{"compound": "Si(100)-(2×1) with one OH and one H on each dimer (OH all on the same side of the row) and adsorbed PCl₃", "system": "molecularly adsorbed at 0.85 per nm²", "method": "HSE06-D3//r²SCAN+rVV10", "remark": "not checked against measurements; at best metastable, as a reacted form is lower in r2SCAN+rVV10", "E_ads (negative for stable adsorption) [eV]": -0.55}
{"compound": "RhCl(CO)₂ adsorbed on Cl-precovered Rh(111) with 3.0 Cl atoms per nm²", "system": "surface cell area 1.01 nm²", "method": "r²SCAN+rVV10//rev-vdW-DF2", "remark": "the same calculation in rev-vdW-DF2 missed its lab check on clean surfaces; the slab's lower magnetic state isn't used", "adsorption energy (negative values indicate binding) [eV]": -3.96, "shift in adsorption energy vs. the clean surface (positive if weaker) [eV]": 0.18}
{"compound": "imidazole adsorbed on W(110), with half a layer of O in threefold hollows (2×1)", "system": "molecularly adsorbed at 0.88 per nm²", "method": "r²SCAN+rVV10", "remark": "not checked against measurements; at best metastable, as a reacted form is lower in r2SCAN+rVV10", "E_ads (negative for stable adsorption) [eV]": -1.44}
{"compound": "α-quartz SiO₂(0001) (9.7 geminal silanols per nm²) with adsorbed ZrCl₄", "system": "molecularly adsorbed at 0.70 per nm²", "method": "rev-vdW-DF2//r²SCAN+rVV10", "remark": "the same calculation in r2SCAN+rVV10 missed its lab check", "E_ads (negative for stable adsorption) [eV]": -0.83}
{"compound": "EtOH adsorbed on bare RuO2(110)", "system": "molecularly adsorbed at 0.85 per nm²", "method": "rev-vdW-DF2", "remark": "the same calculation in r2SCAN+rVV10 missed its lab check", "E_ads (negative for stable adsorption) [eV]": -1.71}
{"compound": "adsorbed Cl atom on Al₃Sc(111) with mixed Al–Sc termination", "method": "RPBE//rev-vdW-DF2", "remark": "the same calculation in rev-vdW-DF2 missed its lab check", "adsorption energy (negative values indicate binding) [eV]": -3.52, "energy of formation from HCl(g) and H₂(g) [eV]": -1.32}
{"compound": "BMe3 adsorbed on bare NiSi(010), in the setting Pnma, whose b is the shortest axis", "system": "molecularly adsorbed at 0.89 per nm²", "method": "r²SCAN+rVV10", "remark": "not checked against measurements; the thin slab distorts; the surface is metastable, as it has a lower form", "E_ads (negative for stable adsorption) [eV]": -0.66}
{"compound": "CO2 adsorbed on bare Cu2O(111)", "system": "coverage 0.81 per nm², intact", "method": "RPBE-D3//r²SCAN+rVV10", "remark": "distant slab atoms move, so it may depend on the cell's size; the surface is metastable, as it has a lower form", "E_ads (negative for stable adsorption) [eV]": -0.15}
{"compound": "SiO surface species on a Mo₅Si₃(110) slab with silicon termination", "method": "r²SCAN+rVV10//rev-vdW-DF2", "remark": "the same calculation in rev-vdW-DF2 missed its lab check", "adsorption energy (negative values indicate binding) [eV]": -2.62, "formation energy (gas-phase references: H₂O, SiH₄, H₂) [eV]": -0.87}
{"compound": "Ir(EtCp)(cod) adsorbed on Ir(111) precovered with 3.7 NH per nm²", "system": "1.61 nm² cell, cod: 1,5-cyclooctadiene", "method": "r²SCAN+rVV10//rev-vdW-DF2", "remark": "the same calculation in rev-vdW-DF2 missed its lab check on clean surfaces; the search may have missed a lower arrangement of the layer", "adsorption energy (negative values indicate binding) [eV]": -1.40}
{"compound": "clean anatase TiO₂(101) with adsorbed HF", "system": "molecularly adsorbed at 0.86 per nm²", "method": "r²SCAN+rVV10", "remark": "not checked against measurements", "E_ads (negative for stable adsorption) [eV]": -0.70}
{"compound": "MeSO3H adsorbed on β-Si3N4(0001) with 6.0 F and 6.0 NH per nm²", "system": "molecularly adsorbed at 0.67 per nm²", "method": "RPBE-D3//r²SCAN+rVV10", "remark": "not checked against measurements", "E_ads (negative for stable adsorption) [eV]": -0.65}
{"compound": "thiophene adsorbed on bare Co(0001)", "system": "molecularly adsorbed at 1.19 per nm²", "method": "rev-vdW-DF2", "remark": "the same calculation in r2SCAN+rVV10 missed its lab check; at best metastable, as a reacted form is lower in r2SCAN+rVV10", "E_ads (negative for stable adsorption) [eV]": -1.78}
{"compound": "MeNH2 adsorbed on hydroxylated monoclinic HfO2(-111), with 2.3 terminal OH and 2.3 bridging OH per nm²", "system": "molecularly adsorbed at 0.76 per nm²", "method": "RPA+rSE@PBEsol//r²SCAN+rVV10", "remark": "not checked against measurements", "E_ads (negative for stable adsorption) [eV]": -1.61}
{"compound": "AlH₂F adsorbate on γ-phase TiAl(110) with Al termination", "method": "optB88-vdW//rev-vdW-DF2", "remark": "the same calculation in rev-vdW-DF2 missed its lab check; a bond is so stretched that an adsorbate may be little more than its pieces", "adsorption energy (negative values indicate binding) [eV]": -1.92, "ΔE_f (vs. Al(s), HF(g), H₂(g)) [eV]": -2.59}
{"compound": "cyclo[CH₂CH₂CH₂CH₂CH₂]* on Mo(111)", "method": "RPBE//rev-vdW-DF2", "remark": "the same calculation in rev-vdW-DF2 missed its lab check", "adsorption energy (negative values indicate binding) [eV]": 0.23, "energy of formation from CH₄(g) and H₂(g) [eV]": 4.33}
{"compound": "Si-terminated hexagonal MoSi₂(101̄1) with adsorbed I2", "method": "optB88-vdW//rev-vdW-DF2", "remark": "the same calculation in rev-vdW-DF2 missed its lab check; some starts fell apart, so it may be short-lived", "adsorption energy (negative values indicate binding) [eV]": -1.00, "energy of formation from HI(g) and H₂(g) [eV]": -1.04}
{"compound": "HCOOH adsorbed on amorphous InGaZnO4 with 6.9 OH per nm²", "system": "coverage 0.86 per nm², intact", "method": "rev-vdW-DF2//r²SCAN+rVV10", "remark": "not checked against measurements; one small patch, and a learned potential made the glass; the surface is metastable, as it has a lower form", "E_ads (negative for stable adsorption) [eV]": -1.02}
{"compound": "AlH3(N(CH3)3) adsorbed on Al-terminated θ-CuAl2(001) precovered with 2.2 acac per nm²", "system": "1.83 nm² cell, acac: acetylacetonate", "method": "r²SCAN+rVV10//rev-vdW-DF2", "remark": "the same calculation in rev-vdW-DF2 missed its lab check on clean surfaces; the surface itself rearranges; the layer rearranges into a higher form than its reference, and a lower one may exist; the layer has a lower arrangement that the search missed", "adsorption energy (negative values indicate binding) [eV]": -1.58}
{"compound": "EtNH2 adsorbed on bare Cu(111)", "system": "coverage 1.14 per nm², intact", "method": "rev-vdW-DF2", "remark": "the same calculation in r2SCAN+rVV10 missed its lab check", "E_ads (negative for stable adsorption) [eV]": -0.87}
{"compound": "Si₂Cl₆ on 4H-SiC(0001) terminated by one H atom per surface Si atom", "system": "molecularly adsorbed at 1.02 per nm²", "method": "rev-vdW-DF2//r²SCAN+rVV10", "remark": "not checked against measurements", "E_ads (negative for stable adsorption) [eV]": -0.35}
{"compound": "CH₃CH₂OH on Ru(0001) precovered with 1.3 ethylbenzene molecules per nm²", "system": "1.59 nm² cell, PhEt: ethylbenzene", "method": "RPBE//rev-vdW-DF2", "remark": "the same calculation in rev-vdW-DF2 missed its lab check on clean surfaces", "adsorption energy (negative values indicate binding) [eV]": 0.16}
{"compound": "ClF3 adsorbed on Si0.5Ge0.5(100), with OH on each dimer's Si and H on its Ge, on alternate sides of the row", "system": "coverage 0.82 per nm², intact", "method": "ωB97M-V//r²SCAN+rVV10", "remark": "not checked against measurements; one random arrangement of the alloy; at best metastable, as a reacted form is lower in r2SCAN+rVV10", "E_ads (negative for stable adsorption) [eV]": -0.02}
{"compound": "Zr(NEtMe)4 adsorbed on amorphous Al2O3 with 7.2 F per nm²", "system": "molecularly adsorbed at 0.45 per nm²", "method": "HSE06-D3//r²SCAN+rVV10", "remark": "not checked against measurements; one small patch, and a learned potential made the glass; the surface is metastable, as it has a lower form", "E_ads (negative for stable adsorption) [eV]": -2.72}